DFT results

Co (Fm-3m, cubic), Br–vacancy complex, FM state, Br 12-fold coordinated to Co by RPBE → nearest Br–Co separation 2.63 Å, d(Br–V_Co) with the vacancy at the nearest ideal Co site 0.00 Å